{"compound": "aqueous-phase Si–Sb bond cleavage of Si(OH)3–SbH2 by the OH⁻ anion (cluster model of Si doped with Sb)", "system": "3 additional explicit H₂O, etchant at 1 mol L⁻¹, associative reaction path", "method": "B3LYP-D4/C-PCM", "remark": "this method missed its lab check", "Gibbs energy rise at 25 °C (between the two points that set ωB97M-V's barrier) [kJ/mol]": 66.5}
{"compound": "hydrolytic cleavage of the aluminum–arsenic bond of the AlAs model compound Al(OH)2(H2O)-AsH2 by H2O in an aqueous medium", "system": "hydrolysis in pure water, 3 additional explicit water molecules", "method": "B3LYP-D4/C-PCM", "remark": "this method missed its lab check; the metal has fewer neighbors than in many solids, so may react far more easily than its film; the metal may hold too few waters; ωB97M-V's barriers on metals are below measured ones", "Gibbs energy rise at 25 °C (between the two points that set ωB97M-V's barrier) [kJ/mol]": 52.0}